Relaxed structures from a DFT study of Co on Ga's site at the perfect basal screw dislocation in GaN (P63mc)

They can include metastable forms and reference structures, such as a clean host or a free molecule. Learned potentials proposed many of the starting structures, and made any amorphous part.

The defect in the perfect supercell (CoGa287N288, charge +1, net moment 5 μB), relaxed in r2SCAN:
576
Lattice="16.5425 -15.5511 0 16.5425 15.5511 0 0 0 12.7345" pbc="T T T"
N 18.381 -13.653 0
Ga 14.698 -12.958 0
N 14.706 -11.012 0
N 20.214 -11.022 0
Ga 12.864 -10.37 0
Ga 18.381 -10.368 0
N 12.869 -8.419 0
N 18.38 -8.422 0
N 23.892 -8.42 0
Ga 9.193 -7.781 0
Ga 14.706 -7.779 0
Ga 20.218 -7.777 0
N 9.192 -5.827 0
N 14.707 -5.828 0
N 20.218 -5.827 0
N 25.731 -5.827 0
Ga 7.356 -5.191 0
Ga 12.868 -5.188 0
Ga 18.381 -5.185 0
Ga 23.892 -5.188 0
N 7.353 -3.235 0
N 12.867 -3.235 0
N 18.38 -3.233 0
N 23.894 -3.235 0
N 29.408 -3.236 0
Ga 3.673 -2.619 0
Ga 9.194 -2.598 0
Ga 14.706 -2.595 0
Ga 20.218 -2.594 0
Ga 25.73 -2.597 0
N 3.641 -0.632 0
N 9.187 -0.644 0
N 14.704 -0.642 0
N 20.219 -0.641 0
N 25.734 -0.644 0
N 31.248 -0.646 0
Co 1.837 -0.005 0
Ga 7.355 -0.004 0
Ga 12.867 -0.004 0
Ga 18.381 -0.002 0
Ga 23.894 -0.004 0
Ga 29.399 -0.005 0
N 7.35 1.947 0
N 12.865 1.949 0
N 23.896 1.949 0
N 29.411 1.947 0
N 18.381 1.952 0
Ga 3.7 2.587 0
Ga 9.193 2.588 0
Ga 14.704 2.588 0
Ga 20.219 2.589 0
Ga 25.732 2.587 0
N 9.188 4.54 0
N 14.703 4.542 0
N 20.219 4.543 0
N 25.735 4.54 0
Ga 7.353 5.181 0
Ga 12.865 5.179 0
Ga 18.381 5.179 0
Ga 23.896 5.179 0
N 12.865 7.134 0
N 18.381 7.136 0
N 23.897 7.134 0
Ga 9.189 7.771 0
Ga 14.703 7.769 0
Ga 20.221 7.767 0
N 14.703 9.728 0
N 20.22 9.726 0
Ga 18.381 10.346 0
Ga 12.862 10.36 0
N 18.381 12.309 0
Ga 14.698 12.949 0
N 15.624 -13.605 1.591
Ga 17.45 -12.964 1.611
N 11.95 -11.012 1.592
N 17.464 -11.022 1.588
Ga 15.621 -10.37 1.591
Ga 21.138 -10.37 1.594
N 10.112 -8.419 1.592
N 15.626 -8.422 1.592
N 21.135 -8.422 1.591
Ga 11.949 -7.779 1.592
Ga 17.462 -7.776 1.592
Ga 22.975 -7.779 1.592
N 6.434 -5.825 1.592
N 11.95 -5.827 1.592
N 17.462 -5.827 1.591
N 22.974 -5.828 1.592
Ga 10.112 -5.189 1.592
Ga 15.624 -5.186 1.592
Ga 21.137 -5.186 1.592
Ga 26.649 -5.189 1.592
N 4.593 -3.23 1.59
N 10.11 -3.236 1.592
N 15.624 -3.234 1.592
N 21.137 -3.234 1.592
N 26.651 -3.236 1.592
Ga 6.438 -2.601 1.591
Ga 11.95 -2.597 1.592
Ga 17.462 -2.594 1.592
Ga 22.974 -2.595 1.592
Ga 28.486 -2.599 1.592
N 0.936 -0.633 1.563
N 6.425 -0.645 1.587
N 11.946 -0.643 1.592
N 17.462 -0.641 1.592
N 22.976 -0.642 1.592
N 28.491 -0.645 1.592
Ga 4.6 0.002 1.61
Ga 10.111 -0.005 1.591
Ga 15.624 -0.003 1.592
Ga 21.137 -0.003 1.592
Ga 26.649 -0.005 1.592
Ga 32.147 0.002 1.586
N 4.593 1.946 1.592
N 10.108 1.948 1.592
N 26.653 1.948 1.592
N 15.623 1.951 1.592
N 21.138 1.951 1.592
Ga 6.441 2.59 1.592
Ga 11.948 2.587 1.592
Ga 17.462 2.589 1.592
Ga 22.976 2.588 1.592
Ga 28.488 2.588 1.592
N 6.43 4.539 1.591
N 11.945 4.541 1.591
N 17.461 4.544 1.592
N 22.977 4.542 1.592
Ga 10.108 5.179 1.592
Ga 15.622 5.179 1.592
Ga 21.139 5.179 1.592
Ga 26.652 5.179 1.592
N 10.107 7.132 1.592
N 15.622 7.135 1.591
N 21.139 7.134 1.592
Ga 11.945 7.77 1.592
Ga 17.46 7.767 1.593
Ga 22.978 7.769 1.592
N 11.945 9.724 1.592
N 17.46 9.726 1.593
Ga 15.621 10.358 1.592
Ga 21.14 10.357 1.592
N 15.626 12.321 1.59
Ga 17.463 12.932 1.588
N 18.382 -13.606 3.183
Ga 14.7 -12.961 3.189
N 14.707 -11.013 3.183
N 20.218 -11.012 3.184
Ga 12.866 -10.371 3.184
Ga 18.382 -10.37 3.186
N 12.869 -8.42 3.184
N 18.38 -8.422 3.182
N 23.892 -8.42 3.183
Ga 9.193 -7.781 3.184
Ga 14.705 -7.778 3.184
Ga 20.218 -7.778 3.184
N 9.192 -5.827 3.184
N 14.706 -5.827 3.183
N 20.218 -5.828 3.183
N 25.731 -5.827 3.184
Ga 7.356 -5.191 3.184
Ga 12.868 -5.188 3.184
Ga 18.381 -5.185 3.184
Ga 23.893 -5.188 3.184
N 7.352 -3.235 3.183
N 12.867 -3.235 3.184
N 18.38 -3.234 3.184
N 23.894 -3.235 3.183
N 29.41 -3.235 3.183
Ga 3.679 -2.603 3.187
Ga 9.193 -2.599 3.183
Ga 14.705 -2.595 3.184
Ga 20.218 -2.594 3.184
Ga 25.731 -2.597 3.184
N 3.675 -0.646 3.184
N 9.187 -0.645 3.182
N 14.704 -0.642 3.184
N 20.219 -0.641 3.184
N 25.734 -0.644 3.184
N 31.255 -0.645 3.179
Ga 1.852 0.001 3.196
Ga 7.354 -0.006 3.185
Ga 12.867 -0.004 3.184
Ga 18.381 -0.002 3.184
Ga 23.894 -0.004 3.184
Ga 29.406 -0.005 3.183
N 7.35 1.946 3.183
N 12.865 1.949 3.183
N 23.896 1.949 3.184
N 29.411 1.946 3.183
N 18.381 1.951 3.184
Ga 3.679 2.593 3.188
Ga 9.192 2.587 3.184
Ga 14.704 2.588 3.184
Ga 20.219 2.588 3.184
Ga 25.733 2.587 3.184
N 9.188 4.539 3.183
N 14.703 4.542 3.184
N 20.219 4.543 3.184
N 25.735 4.54 3.184
Ga 7.352 5.18 3.184
Ga 12.865 5.179 3.184
Ga 18.381 5.179 3.184
Ga 23.896 5.179 3.184
N 12.865 7.133 3.183
N 18.381 7.135 3.184
N 23.897 7.133 3.184
Ga 9.189 7.771 3.184
Ga 14.702 7.769 3.184
Ga 20.22 7.769 3.184
N 14.703 9.726 3.183
N 20.219 9.728 3.183
Ga 12.863 10.36 3.184
Ga 18.381 10.357 3.185
N 18.381 12.322 3.181
Ga 14.702 12.95 3.186
N 15.625 -13.604 4.775
Ga 17.458 -12.961 4.781
N 11.95 -11.012 4.775
N 17.462 -11.013 4.775
Ga 15.623 -10.369 4.776
Ga 21.139 -10.369 4.777
N 10.112 -8.419 4.775
N 15.625 -8.42 4.775
N 21.136 -8.419 4.775
Ga 11.949 -7.78 4.776
Ga 17.462 -7.778 4.776
Ga 22.975 -7.778 4.776
N 6.435 -5.827 4.775
N 11.95 -5.827 4.776
N 17.462 -5.827 4.775
N 22.974 -5.827 4.775
Ga 10.112 -5.189 4.776
Ga 15.624 -5.186 4.775
Ga 21.137 -5.186 4.775
Ga 26.649 -5.189 4.775
N 4.596 -3.236 4.775
N 10.11 -3.236 4.775
N 15.624 -3.234 4.775
N 21.137 -3.234 4.775
N 26.652 -3.236 4.775
Ga 6.437 -2.6 4.776
Ga 11.949 -2.597 4.775
Ga 17.462 -2.594 4.776
Ga 22.975 -2.596 4.775
Ga 28.488 -2.599 4.776
N 0.919 -0.645 4.77
N 6.432 -0.646 4.775
N 11.946 -0.643 4.775
N 17.462 -0.641 4.775
N 22.977 -0.642 4.776
N 28.494 -0.645 4.774
Ga 4.601 -0.005 4.781
Ga 10.11 -0.006 4.775
Ga 15.623 -0.003 4.776
Ga 21.138 -0.003 4.776
Ga 26.651 -0.006 4.775
Ga 32.164 -0.004 4.777
N 4.594 1.946 4.775
N 10.107 1.947 4.775
N 26.654 1.947 4.775
N 15.623 1.951 4.775
N 21.138 1.951 4.775
Ga 6.435 2.588 4.776
Ga 11.947 2.587 4.775
Ga 17.461 2.588 4.775
Ga 22.976 2.588 4.776
Ga 28.489 2.587 4.776
N 6.431 4.539 4.775
N 11.945 4.54 4.775
N 17.461 4.543 4.775
N 22.977 4.542 4.776
Ga 10.108 5.179 4.775
Ga 15.623 5.179 4.775
Ga 21.139 5.179 4.775
Ga 26.653 5.179 4.776
N 10.107 7.132 4.775
N 15.623 7.134 4.775
N 21.139 7.134 4.775
Ga 11.945 7.77 4.775
Ga 17.461 7.769 4.776
Ga 22.978 7.769 4.776
N 11.946 9.724 4.775
N 17.461 9.727 4.775
Ga 15.621 10.359 4.776
Ga 21.141 10.358 4.777
N 15.623 12.316 4.775
Ga 17.459 12.949 4.777
N 18.381 -13.606 6.367
Ga 14.702 -12.962 6.367
N 14.707 -11.012 6.367
N 20.218 -11.012 6.367
Ga 12.867 -10.371 6.367
Ga 18.382 -10.369 6.367
N 12.868 -8.42 6.367
N 18.38 -8.42 6.367
N 23.892 -8.42 6.367
Ga 9.193 -7.781 6.367
Ga 14.705 -7.778 6.367
Ga 20.218 -7.777 6.367
N 9.193 -5.828 6.367
N 14.706 -5.827 6.367
N 20.218 -5.827 6.367
N 25.731 -5.827 6.367
Ga 7.356 -5.191 6.367
Ga 12.868 -5.188 6.367
Ga 18.381 -5.186 6.367
Ga 23.893 -5.188 6.367
N 7.353 -3.236 6.367
N 12.867 -3.235 6.367
N 18.38 -3.234 6.367
N 23.894 -3.235 6.367
N 29.409 -3.236 6.367
Ga 3.677 -2.601 6.367
Ga 9.193 -2.598 6.367
Ga 14.705 -2.595 6.367
Ga 20.218 -2.594 6.367
Ga 25.732 -2.597 6.367
N 3.675 -0.646 6.367
N 9.19 -0.645 6.367
N 14.704 -0.642 6.367
N 20.219 -0.642 6.367
N 25.735 -0.644 6.367
N 31.25 -0.645 6.367
Ga 1.841 -0.006 6.367
Ga 7.356 -0.006 6.367
Ga 12.866 -0.004 6.367
Ga 18.381 -0.003 6.367
Ga 23.895 -0.004 6.367
Ga 29.408 -0.006 6.367
N 7.35 1.946 6.367
N 12.865 1.949 6.367
N 23.896 1.949 6.367
N 29.411 1.947 6.367
N 18.381 1.951 6.367
Ga 3.677 2.589 6.367
Ga 9.191 2.587 6.367
Ga 14.704 2.588 6.367
Ga 20.219 2.588 6.367
Ga 25.733 2.587 6.367
N 9.188 4.539 6.367
N 14.703 4.542 6.367
N 20.219 4.543 6.367
N 25.735 4.54 6.367
Ga 7.353 5.18 6.367
Ga 12.865 5.178 6.367
Ga 18.381 5.179 6.367
Ga 23.896 5.178 6.367
N 12.864 7.133 6.367
N 18.381 7.135 6.367
N 23.897 7.132 6.367
Ga 9.189 7.771 6.367
Ga 14.702 7.769 6.367
Ga 20.22 7.769 6.367
N 14.703 9.724 6.367
N 20.219 9.725 6.367
Ga 12.864 10.36 6.367
Ga 18.381 10.359 6.367
N 18.381 12.317 6.367
Ga 14.701 12.951 6.367
N 15.625 -13.604 7.959
Ga 17.458 -12.961 7.954
N 11.95 -11.012 7.96
N 17.462 -11.013 7.96
Ga 15.623 -10.369 7.958
Ga 21.139 -10.369 7.957
N 10.112 -8.419 7.959
N 15.625 -8.42 7.959
N 21.136 -8.419 7.959
Ga 11.949 -7.78 7.959
Ga 17.462 -7.778 7.959
Ga 22.975 -7.778 7.959
N 6.435 -5.827 7.959
N 11.95 -5.827 7.959
N 17.462 -5.827 7.959
N 22.974 -5.827 7.959
Ga 10.112 -5.189 7.959
Ga 15.624 -5.186 7.959
Ga 21.137 -5.186 7.959
Ga 26.649 -5.189 7.959
N 4.596 -3.236 7.959
N 10.11 -3.236 7.959
N 15.624 -3.234 7.959
N 21.137 -3.234 7.959
N 26.652 -3.236 7.959
Ga 6.437 -2.6 7.958
Ga 11.949 -2.597 7.959
Ga 17.462 -2.594 7.959
Ga 22.975 -2.596 7.959
Ga 28.488 -2.599 7.958
N 0.919 -0.645 7.965
N 6.432 -0.646 7.959
N 11.946 -0.643 7.96
N 17.462 -0.641 7.959
N 22.977 -0.642 7.959
N 28.494 -0.645 7.96
Ga 4.601 -0.005 7.953
Ga 10.11 -0.006 7.959
Ga 15.623 -0.003 7.959
Ga 21.138 -0.003 7.959
Ga 26.651 -0.005 7.959
Ga 32.164 -0.004 7.958
N 4.594 1.946 7.959
N 10.107 1.947 7.959
N 26.654 1.947 7.959
N 15.623 1.951 7.959
N 21.138 1.951 7.959
Ga 6.435 2.588 7.958
Ga 11.947 2.587 7.959
Ga 17.461 2.588 7.959
Ga 22.976 2.588 7.959
Ga 28.489 2.587 7.958
N 6.431 4.539 7.959
N 11.945 4.54 7.959
N 17.461 4.543 7.959
N 22.977 4.542 7.959
Ga 10.108 5.179 7.959
Ga 15.623 5.179 7.959
Ga 21.139 5.179 7.959
Ga 26.653 5.179 7.959
N 10.107 7.132 7.959
N 15.623 7.134 7.959
N 21.139 7.134 7.959
Ga 11.945 7.77 7.959
Ga 17.461 7.769 7.959
Ga 22.978 7.769 7.959
N 11.946 9.724 7.959
N 17.461 9.727 7.959
Ga 15.621 10.359 7.958
Ga 21.141 10.358 7.958
N 15.623 12.316 7.959
Ga 17.459 12.949 7.957
Ga 14.7 -12.961 9.545
Ga 18.382 -10.37 9.549
Ga 3.679 -2.603 9.547
Ga 1.852 0.001 9.538
Ga 7.354 -0.006 9.549
Ga 3.679 2.593 9.546
Ga 7.352 5.18 9.55
Ga 18.381 10.357 9.55
Ga 14.702 12.95 9.548
N 18.382 -13.606 9.551
N 14.707 -11.013 9.552
N 20.218 -11.012 9.551
Ga 12.866 -10.371 9.551
N 12.869 -8.42 9.551
N 18.38 -8.422 9.552
N 23.892 -8.42 9.551
Ga 9.193 -7.781 9.551
Ga 14.706 -7.779 9.551
Ga 20.218 -7.778 9.551
N 9.192 -5.827 9.551
N 14.706 -5.827 9.551
N 20.218 -5.828 9.551
N 25.731 -5.827 9.551
Ga 7.356 -5.191 9.55
Ga 12.868 -5.188 9.551
Ga 18.381 -5.185 9.551
Ga 23.893 -5.188 9.551
N 7.352 -3.235 9.552
N 12.867 -3.235 9.551
N 18.38 -3.234 9.551
N 23.894 -3.235 9.551
N 29.41 -3.235 9.551
Ga 9.193 -2.599 9.551
Ga 14.705 -2.595 9.551
Ga 20.218 -2.594 9.551
Ga 25.731 -2.597 9.55
N 3.676 -0.646 9.551
N 9.187 -0.645 9.553
N 14.704 -0.642 9.551
N 20.219 -0.641 9.551
N 25.734 -0.644 9.55
N 31.255 -0.645 9.555
Ga 12.867 -0.004 9.551
Ga 18.381 -0.002 9.551
Ga 23.894 -0.004 9.551
Ga 29.406 -0.005 9.551
N 7.35 1.946 9.551
N 12.865 1.949 9.551
N 23.896 1.949 9.551
N 29.411 1.946 9.552
N 18.381 1.951 9.551
Ga 9.192 2.587 9.551
Ga 14.704 2.588 9.551
Ga 20.219 2.588 9.551
Ga 25.733 2.587 9.551
N 9.188 4.539 9.551
N 14.703 4.542 9.551
N 20.219 4.543 9.551
N 25.735 4.54 9.551
Ga 12.865 5.179 9.55
Ga 18.381 5.179 9.55
Ga 23.896 5.179 9.551
N 12.865 7.133 9.551
N 18.381 7.135 9.55
N 23.897 7.133 9.551
Ga 9.189 7.771 9.551
Ga 14.702 7.769 9.55
Ga 20.22 7.769 9.55
N 14.703 9.726 9.551
N 20.219 9.728 9.551
Ga 12.863 10.36 9.55
N 18.38 12.322 9.553
N 15.624 -13.605 11.144
Ga 17.45 -12.964 11.123
N 11.95 -11.012 11.143
N 17.464 -11.022 11.146
Ga 15.621 -10.37 11.143
Ga 21.138 -10.37 11.14
N 10.112 -8.419 11.143
N 15.626 -8.422 11.143
N 21.135 -8.422 11.144
Ga 11.949 -7.779 11.143
Ga 17.462 -7.776 11.143
Ga 22.975 -7.779 11.143
N 6.434 -5.825 11.143
N 11.95 -5.827 11.143
N 17.462 -5.827 11.143
N 22.974 -5.828 11.143
Ga 10.112 -5.189 11.143
Ga 15.624 -5.186 11.143
Ga 21.137 -5.186 11.143
Ga 26.649 -5.189 11.142
N 4.593 -3.23 11.145
N 10.11 -3.236 11.143
N 15.624 -3.234 11.143
N 21.137 -3.234 11.143
N 26.651 -3.236 11.143
Ga 6.438 -2.601 11.143
Ga 11.95 -2.597 11.143
Ga 17.462 -2.594 11.143
Ga 22.974 -2.595 11.143
Ga 28.486 -2.599 11.142
N 6.425 -0.645 11.147
N 11.946 -0.643 11.143
N 17.462 -0.641 11.143
N 22.976 -0.642 11.143
N 28.491 -0.645 11.142
Ga 4.6 0.002 11.124
Ga 10.111 -0.005 11.143
Ga 15.624 -0.003 11.143
Ga 21.137 -0.003 11.143
Ga 26.649 -0.005 11.142
Ga 32.147 0.002 11.148
N 4.593 1.946 11.142
N 10.108 1.948 11.143
N 26.653 1.948 11.143
N 15.623 1.951 11.143
N 21.138 1.951 11.143
Ga 6.441 2.59 11.142
Ga 11.948 2.587 11.143
Ga 17.462 2.589 11.143
Ga 22.976 2.588 11.143
Ga 28.488 2.588 11.142
N 6.43 4.539 11.143
N 11.945 4.541 11.143
N 17.461 4.544 11.143
N 22.977 4.542 11.143
Ga 10.108 5.179 11.142
Ga 15.622 5.179 11.142
Ga 21.139 5.179 11.142
Ga 26.652 5.179 11.143
N 10.107 7.132 11.143
N 15.622 7.135 11.143
N 21.139 7.135 11.142
Ga 11.945 7.77 11.142
Ga 17.46 7.767 11.142
Ga 22.978 7.769 11.142
N 11.945 9.724 11.142
N 17.46 9.726 11.142
Ga 15.621 10.358 11.142
Ga 21.14 10.357 11.142
N 15.626 12.321 11.144
Ga 17.463 12.932 11.146
N 0.936 -0.632 11.171
